When ScAlN2 (P-6m2, No. 187) is calculated with SevenNet-l3i5+D3(BJ) (machine-learned potential), the mean atomic volume is 11.7 Å³/atom. When Sr2ZrTiO6 (P4/mmm) (at 12 GPa) is calculated with DFT (PBEsol), the mean atomic volume is 12.2 Å³/atom. When ZrWMo4N6 (P3m1, No. 156) (pressurized to 8 GPa) is calculated with PET-OMat-S (machine-learned potential), the mean atomic volume is 10.2 Å³/atom. When Ga2CS (P3m1, No. 156) (+3.6% (10-10) biaxial strain) is calculated with DFT-LDA, the mean atomic volume is 16.3 Å³/atom.